With r2SCAN+rVV10, we obtain for a surface Mo atom (bonded to H and 10 Mo, and to C of the adsorbate; level with the adsorbate-free surface's top heavy atom; one of 2 alike) beside reacted EtI (split into C2H5 (on Mo) and I (on Mo)) on pristine Mo(110) (0.89 nm⁻² coverage) (remark: other products may be lower) a molybdenum–hydrogen bond length of 2.15 Å, a length of the shortest molybdenum–molybdenum bond of 2.65 Å, a length of the longest molybdenum–molybdenum bond of 3.16 Å and a d(Mo–C_ads) of 2.33 Å.